First-principles data

CaBi₂SnO₆ (R3), +1% [11-20] uniaxial strain, lateral dimensions fixed
functional: r²SCAN
average nearest-neighbor distance ⟨dNN⟩: 2.139 Å
shortest Bi nearest-neighbour distance: 2.224 Å
first-shell Bi bond distance (max.): 2.658 Å

ZrV₄W (F-43m), external pressure of 3 GPa
functional: OFR2
average volume per atom: 14.8 Å^3/atom

CdLaCuGa2 (I-4m2)
functional: LAK
DOS near EF (about ±0.2 eV): 0.358 states/eV per atom

Au₂InO₄ (I4₁/a)
functional: GGA-PBEsol
remark: without LO-TO splitting
ω_max(Γ): 552 1/cm

CdSn3Se4 (P4/mmm), +4.5% shear strain between [100] and [001]
functional: GGA-PBEsol
wavenumber of the lowest-lying optical phonon at the Brillouin zone centre (negative if imaginary): 20.97 1/cm

beryllia (P4₂/mnm), uniaxially strained by -2% along [110]
functional: r²SCAN
strain energy Es: 3.239 meV atom⁻¹
uniaxial stress σ (positive in tension): -7.285 GPa

NbTe₂Br₂ (P-1), +4.5% (001) biaxial strain
functional: HSE06+D3(BJ)
calculated direct band gap: 1.161 eV

KAg₂PSe₄ (I-42m)
functional: r²SCAN
theoretical density: 4.794 g/cm^3
average nearest-neighbor distance ⟨dNN⟩: 2.477 Å
a-axis lattice constant: 6.965 Å
unit cell dimension c: 8.592 Å
mean first-shell distance at the Se site: 2.219 Å

platinum monosulfide (P4₂/mmc), -1.6% (110) biaxial strain
functional: M08-HX
calculated direct band gap: 4.743 eV
measured: unstrained PtS (P42/mmc): optical gap 0.8 eV (300 K, direct)

CaPtN (P4₂/mmc)
functional: optB88-vdW
ΔHf: -0.90 eV/atom

VPd₂Ni (P4/mmm)
functional: PBEsol+DMFT
largest local d moment surviving at long times in the paramagnet: 0.643 μ_B
largest equal-time local magnetic moment of any d shell: 2.067 μ_B
quasi-particle mass in units of the bare band mass: 1.933

TaMo5 (P2/m), +2% uniaxial strain along [100]
functional: EAM (force field)
average volume per atom: 16.1 Å^3/atom

Mg3N2 (P63/mmc)
functional: HSE12
average volume per atom: 12.4 Å^3/atom

tetragonal PdO (P42/mmc)
functional: r²SCAN
VRH shear modulus G: 36.33 GPa
polycrystalline Young's modulus (Hill): 102.1 GPa
elastic modulus C11: 246.9 GPa
elastic modulus C12: 99.19 GPa
elastic modulus C13: 162.9 GPa
elastic modulus C33: 352.9 GPa

GaSBr (Pmn2₁)
functional: DFT-LDA
VRH shear modulus G: 15.40 GPa
polycrystalline Young's modulus (Hill): 38.15 GPa
Hill-averaged Poisson ratio: 0.239

NbCr3C4 (Pm-3m)
functional: RPA@PBEsol
remark: doubtful: it includes the strain energy of another functional's geometry
E_mix (ref. NbC and CrC, both Fm-3m): 91.89 meV atom⁻¹